DFT results

* Al₃Sc (Pm3̄m, #221), L12, [100] uniaxial compression, all other stresses zero: r²SCAN true compressive stress (at 11% compressive strain) 19.1 GPa, true compressive stress (at 11.4% compressive strain) 19.4 GPa, true compressive stress (at 12% compressive strain) 19.0 GPa, true compressive stress (at 14% compressive strain) 12.7 GPa
* WC (P6̄m2, #187), WC-type, uniaxial compression along [21̄1̄0], other stress components relaxed: RPBE (remark: the structure may change to another form before the highest stress; past the first instability in r2SCAN) true compressive stress (at 30% compressive strain) 311.8 GPa